According to r2SCAN+D3(BJ), Y2S2BrI (Pmm2) has an electron effective mass of 0.72 m₀. At the r2SCAN level, PbSiO3 (Pm-3m) (-1.5% (001) biaxial strain) (remark: doubtful: two programs disagree under PBEsol) shows a lowest optical-branch frequency at the BZ center (negative for an imaginary mode) of -110.8 1/cm. According to LDA, Ir3RhCu (Cm) has a mean density of states in a window of roughly ±0.4 eV centred on EF of 0.946 states/eV per atom. Experimentally, FeNi3 (Pm-3m) has an ordered moment of 3 μB (for Fe, ordered alloy, approximate value, neutron scattering). At the OFR2 level, FeNi3 (I4/mmm) shows a mean density of states in a window of roughly ±0.2 eV centred on EF of 0.957 states/eV per atom, a Fermi velocity averaged over the Fermi surface of 2.468 10⁵ m/s, a DOS spin polarization near EF of -66.92 % and a largest local magnetic moment (spin contribution) of 2.883 μB. At the revTPSS level, KNa2BiBr6 (R3) shows a theoretical bandgap of 3.85 eV. According to G0W0+BSE, CsBrCl2 (R-3m) has a binding energy E_bind of the lowest momentum-direct exciton of 2.588 eV, a lowest optically allowed excitonic transition energy of 4.671 eV and an index of refraction at 589 nm (excitons included) of 1.852. According to AM05, PtSiS (Pca21) has a V/N of 16.1 A^3/atom. At the r2SCAN level, K2ThGeSeS3 (Pm) (remark: doubtful) shows an orientationally averaged effective hole mass (harmonic average) of 0.684 m₀.